1. InGaZnO4 in P2/m, (Li_Zn–N_O) defect complex, Ga and Zn ordered in rows, charge +3, spin 1/2, on the O site with 2 Ga and 2 Zn at a mean 1.99 Å, about C1 symmetry, nucleus: O with 1 N at 1.38 Å and 2 Ga at 2.00 to 2.11 Å, 1.38 Å from the atom with the most spin: HSE06 hybrid DFT l = 1 component of the spin population in the atom's PAW sphere 0.075 electrons
2. interstitial hydrogen in amorphous gallium zinc oxide (Ga:Zn = 2:1), mean over samples: HSE06 (relaxed in HSE06) + transition-state theory with r2SCAN prefactors (remark: a learned potential made the glass; the activation energy is too high, to judge by measurements) log10 of the defect diffusion coefficient in cm²/s at 100 °C, with the Fermi level at the CBM and trapping at charge -1 -19.2, log10 of the defect diffusion coefficient in cm²/s at 200 °C, with the Fermi level at the CBM and trapping at charge -1 -15.4, log10 of the defect diffusion coefficient in cm²/s at 300 °C, with the Fermi level at the CBM and trapping at charge -1 -12.9, log10 of the defect diffusion coefficient in cm²/s at 400 °C, with the Fermi level at the CBM and trapping at charge -1 -11.2
3. amorphous form of In2O3, In atom (bonded to 5 O; to 6 O without the defect; 2.54 Å from the defect) at an O vacancy (charge 0; the missing O was bonded to 4 In; nearest metals In at 1.6 Å, In at 1.8 Å, In at 2.2 Å, In at 2.5 Å and In at 3.6 Å): HSE06 on r2SCAN geometries (remark: such values missed their lab check, which had only other elements; a learned potential made the glass) ¹¹⁵In NMR quadrupolar coupling parameter C_Q 248 MHz
4. clean W(110), isopropanol adsorbed, 1.13 nm² cell: RPBE//r2SCAN+rVV10 (remark: not checked against measurements) molecular adsorption energy, E(surface + molecule) − E(surface) − E(molecule) -0.28 eV
5. Ru(0001) surface with a 1/4 ML p(2×2) oxygen adlayer in hcp hollow sites, C atom (bonded to H, 2 C and Hf; one of 10 alike) of intact adsorbed HfCp2Me2, coverage 0.99 per nm²: r2SCAN ΔSCF on r2SCAN+rVV10 geometries (remark: its lab check passed, but had no case like this; at best metastable, as a reacted form is lower; the hole is probably overscreened in this small cell) carbon 1s electron binding energy below the Fermi level after calibration against a single experimental peak 285.31 eV
6. (101) face of low cristobalite (SiO2) bearing 4.9 F atoms per nm², etch step (*O)2SiF2 + CF2(g) → (*O)SiF2-CF2-*O (CF2 inserting into the Si-O back bond; once the site has reacted with 1 HF), 1.63 nm² cell: HSE06-D3(BJ)//r2SCAN+rVV10 with a ωB97M-V cluster correction (remark: not checked against measurements) ΔE_ads prior to reaction (< 0 when bound) -0.19 eV, energy of reaction (infinitely separated reactants to product) -0.52 eV
7. HCN* dissociation to CH* + N* on the IrAl(110) surface exposing both Al and Ir: optB88-vdW//rev-vdW-DF2 (remark: not checked against measurements) surface reaction energy ΔE, each adsorbate in its own cell 0.32 eV
8. amorphous HfO2 with 6.7 OH/nm², (cyclopentadienyl)tris(dimethylamido)hafnium adsorbed on a full inhibitor layer of acetylacetone (enol) (bound by Hacac + OH* → C5H7O2* + H2O; 3.3 per nm²), less one molecule per cell,, 1.19 nm² cell: transition-state theory on HSE06-D3(BJ)//r2SCAN+rVV10 (remark: not checked against measurements; one patch of a glass that a learned potential made; with estimated vibrations) log10 of the rate constant for non-dissociative desorption in s⁻¹ at 150 °C 10.9, log10 of the rate constant for non-dissociative desorption in s⁻¹ at 250 °C 12.5
9. amorphous In-Ga-Zn-O (In:Ga:Zn = 5:1:3), O atom (bonded to 4 In; 3.65 Å from the defect) at an O vacancy (charge +2; the missing O was bonded to 2 In and 2 Zn; nearest metals Zn at 2.3 Å, In at 2.6 Å, Zn at 2.8 Å, In at 2.8 Å and Ga at 3.1 Å): r2SCAN meta-GGA (remark: not checked against measurements; a learned potential made the glass; includes a lasting rearrangement of the glass; without the cell's charged background, about 0.2 eV higher per unit of positive charge; with the core hole its sign may differ) initial-state ΔBE(O 1s) vs. the O mean in the defect-free film 0.33 eV, O 1s binding energy shift in the initial-state approximation, relative to the same atom without the defect 0.36 eV
10. α-Al2O3(1-102) after hydroxylation, with 4.1 OH/nm² in terminal and 4.1 OH/nm² in bridging positions, surface O atom (bonded to H and Al; accepting an H bond from O; level with the surface's top heavy atom; one of 5 alike): HSE06 ΔSCF on r2SCAN+rVV10 geometries O 1s binding energy (referenced to the vacuum level, calibrated to one measured line) 536.30 eV, O 1s relative binding energy (substrate line set to zero) 0.54 eV
11. gas-phase ion-pair formation e⁻ + NMe3 → NMe2⁺ + CH3⁻ + e⁻, parent molecule: trimethylamine: B2GP-PLYP-D3(BJ)//ωB97X-D3(BJ) (remark: not checked against measurements; a ground state's spin is unsure; the ion is taken intact, though it has a lower isomer) 0 K thermochemical threshold energy 12.06 eV
12. amorphous Ga-Zn oxide (Ga:Zn = 1:2), O atom (bonded to 2 Ga and 1 Zn; 3.25 Å from the defect) at an O vacancy holding one H (charge -1; as H on metal; the missing O was bonded to 4 Zn; nearest metals Zn at 1.6 Å, Zn at 1.8 Å, Zn at 1.9 Å, Zn at 2.1 Å and Zn at 2.9 Å): LAK on r2SCAN geometries (remark: such values missed their lab check; a learned potential made the glass; it may ionize in a larger cell; metals trap two of the electrons, and in HSE06 such forms are almost never as stable as charge +1) ¹⁷O quadrupole coupling C_Q (eQV_zz/h) 4.86 MHz
13. amorphous In-Zn oxide (In:Zn = 1:2), Zn atom (neighbours O at 1.92, 1.97 and 2.00 Å; H at 1.75 Å; nearest metal In at 2.78 Å; 1.75 Å from the defect) at an O vacancy holding one H (charge +1; as H on metal; the missing O was bonded to 2 In and 2 Zn; nearest metals Zn at 2.0 Å, Zn at 2.1 Å, In at 2.1 Å, In at 2.4 Å and Zn at 3.4 Å): HSE06 on r2SCAN geometries (remark: such values missed their lab check; a learned potential made the glass) QCC C_Q for Zn-67 26.2 MHz, quadrupolar asymmetry 0.77
14. Sr3Ge2N2 in P21/m, r2SCAN structure, axes b < a < c: GGA-PBEsol resistivity × mean free path (constant MFP, based on direction-averaged conductivity) 50.7 ×10⁻¹⁶ Ω m²
15. gaseous NbFCl⁺, triplet, cation of: chlorofluoroniobium: ωB97X-D3(BJ) ZPE 0.083 eV
16. hydrogenated amorphous silicon carbon nitride (SiCN:H) with 39 at.% H (model composition Si36N22C28H54), reaction Si-C + HF → Si-F + H-C of one molecule with one Si-C bond, at one 1.91 Å bond picked as typical, with the attacked Si bonded to 1 N and 3 C, and the leaving C to 4 Si at angles of 99°, 102° and 108° to the bond: r2SCAN+rVV10 (remark: barely checked against measurements; the glass is a bond-switching model; probably about 0.2 eV too low, to judge by coupled cluster on molecules) reaction barrier measured from the free molecule and the empty glass 1.62 eV, Ea (from the molecule's lowest state next to the bond) 2.03 eV
17. cation-deficient wurtzite GaN with 4.17% of cation sites vacant to compensate Zr on 12.5% of cation sites, stress-free, one quasi-random Ga40Zr6N48 cell: DFT-LDA (remark: not checked against measurements) thickness coupling coefficient kt² 7.5 %
18. amorphous indium gallium oxide with an atomic In:Ga ratio of 1:1, O atom (neighbours Ga at 1.82 Å (which has 4 O), Ga at 1.90 Å (4 O), In at 2.25 Å (5 O), In at 2.56 Å (7 O); 2.57 Å from the defect) at an O vacancy (charge +2; the missing O was bonded to 2 In and 1 Ga; nearest metals Ga at 2.5 Å, In at 2.5 Å, In at 2.6 Å, Ga at 2.7 Å and In at 3.4 Å): LAK on r2SCAN geometries (remark: such values missed their lab check; a learned potential made the glass) ¹⁷O quadrupole coupling C_Q (eQV_zz/h) 4.50 MHz, quadrupolar asymmetry 0.36
19. Si in Fd-3m, 1/2[1-10](111) slip, in the shuffle set: LDA on r2SCAN geometries (remark: not checked against measurements) unstable stacking-fault energy, also relaxed sideways 1436 mJ/m²
20. Pt3Sb2 in Ibam, r2SCAN structure, axes c < a < b: LAK ballistic conductance per unit area across the (111) plane 0.317 ×10¹⁵ S/m²
21. gaseous SeBr(NH2), name: amidobromoselenium: ωB97M-V without VV10//ωB97X-D3(BJ) (remark: not checked against measurements) isotropic static electronic polarizability 9.32 Å^3
22. O out-diffusion at the Pt(111) surface, 2.1 O atoms/nm², from its most stable site up to 2.15 Å deep to that on the surface: BEEF-vdW on rescaled rev-vdW-DF2 geometries overall activation barrier Ea (not ZPE-corrected) 0.65 eV
23. gaseous SiCl(NHMe), name: chloro(methylamido)silicon: ωB97M-V//ωB97X-D3(BJ) (remark: not checked against measurements) VIE 9.36 eV, adiabatic ionization potential 8.81 eV, AEA 0.08 eV, anion vertical detachment energy 1.00 eV
24. bare hexagonal La2O3(0001), Cl atom (bonded to 3 La of the surface) of the adsorbed product of the step MoO2Cl2 → MoO2Cl* + Cl*, coverage 0.83 per nm²: PBEsol ΔSCF on r2SCAN+rVV10 geometries (remark: its lab check passed, but had no case like this; the product may have lower forms; a little less sure, as it converged slowly) EB(Cl 2p3/2) (adsorbate-free surface E_vac = 0, calibrated to one experimental line) 203.18 eV